Calculated properties

HSEsol gives tetragonal KCu$_{15}$Ga$_{16}$Te$_{32}$ (P$\bar{4}$, tetragonal) a magnetic moment per atom of 0.0 μB/atom.

r2SCAN predicts that tetragonal BaBe$_{2}$As$_{2}$ (I4/mmm, tetragonal) has a ΔE$_{f}$ of -0.8 eV/atom.

r2SCAN gives cubic IrPtZn$_{2}$ (Fm$\bar{3}$m, cubic) a volume per atom of 14 A^3/atom.

RPBE gives the CrB-type yttrium monosilicide (010) surface (Cmcm, orthorhombic) a DFT (RPBE) adsorption energy for N* of -0.62 eV.

r²SCAN+rVV10 predicts that orthorhombic ZnSc$_{2}$Se$_{4}$ (Pnma, orthorhombic) has a volume per atom of 23 A^3/atom.

r2SCAN predicts that Li10Sr5Ge4SiO20 (I-4) has a G of 52 GPa and a modulus of elasticity of 130 GPa.

r2SCAN gives BaSnF4 (P4/nmm) a ΔE$_{f}$ of -3.3 eV/atom.

r2SCAN predicts that the (118) surface of Ni2Pd4Cu3In3 (I4/mmm) (no spin) has a surface energy per unit area of 1.4 J/m2.

r2SCAN gives rhombohedral NaZr$_{3}$O$_{2}$N$_{2}$ (R$\bar{3}$m, rhombohedral) a G of 95 GPa and a modulus of elasticity of 237 GPa.

r²SCAN+rVV10 gives monoclinic In$_{23}$MoAs$_{8}$Te$_{24}$ (Cm, monoclinic) a ΔE$_{f}$ of -0.4 eV/atom.

r²SCAN+rVV10 gives hexagonal CsTi$_{3}$SnBi$_{4}$ (P6/mmm, hexagonal) (remark: the magnetic order is undecided) a largest site-resolved magnetic moment of 0.49 μ_B, a saturation magnetisation μ_0M_s of 0.08 T, an absolute spin polarisation at the Fermi level of 46 % and an energy of the lowest non-ferromagnetic order relative to the ferromagnetic state of 0.3 meV per magnetic atom.

phonons alone in r²SCAN, at 300 K predicts that B2 RuAl (Pm-3m) has a r2SCAN electron mean free path at 300 K of 8.8 nm.

the study of doping limits (r²SCAN, against HSE06's band edges) predicts that tetragonal Mg$_{2}$ZnO$_{3}$ (I4/mmm, tetragonal) has a p-type pinning level E$_{pin}$ − E$_{VBM}$ of 0.24 eV and an n-type Fermi-level limit below E$_{C}$ of 0.83 eV.

r2SCAN predicts that triclinic Na$_{15}$CuSi$_{16}$O$_{16}$N$_{16}$ (P1, triclinic) has a calculated bandgap of 3.6 eV.

r2SCAN gives monoclinic Y$_{2}$Ti(AsF$_{6}$)$_{4}$F$_{6}$ (C2/m, monoclinic) a calculated density of 3.43 g/cm3, an energy above the convex hull of competing phases of 12 meV/atom and a cohesive energy E$_{c}$ of 4.27 eV/atom.

HSE06+D3 gives As4S3 (Pnma) a calculated bandgap of 2.5 eV.

r²SCAN+rVV10 predicts that tetragonal Be$_{4}$PoTe$_{3}$ (I$\bar{4}$2m, tetragonal) has a G of 41 GPa and a modulus of elasticity of 99 GPa.

r²SCAN+rVV10 gives rhombohedral Cu$_{3}$Mg$_{3}$HgSbO$_{8}$ (R$\bar{3}$m, rhombohedral) a G of 52 GPa and a modulus of elasticity of 138 GPa.

r2SCAN predicts that ZnIn2SiN4 (Pna21) has a ΔE$_{f}$ of -0.5 eV/atom.

HSE06 gives tetragonal potassium metagallate (I$\bar{4}$2d, tetragonal) a calculated bandgap of 4.9 eV.

r²SCAN+rVV10 gives orthorhombic titanium diantimonide (Pnnm, orthorhombic) a calculated density of 7.34 g/cm3, an energy above the convex hull of competing phases of 39 meV/atom, a cohesive energy E$_{c}$ of 3.91 eV/atom and a Fermi-level density of states of 0.27 per eV per atom.

r²SCAN+rVV10 gives NaSnSi3P4 (C2/m) a calculated bandgap of 1.2 eV.

HSE06 with spin-orbit coupling gives Ti6Ga2O (Fm-3m) an E$_{g}$,dir − E$_{g}$ (HSE06+SOC) of 0.06 eV and an E$_{g}$(HSE06) − E$_{g}$(HSE06+SOC) of 0.00 eV.

r2SCAN gives Lu3SnNb3WO16 (P2) a compression modulus of 120 GPa.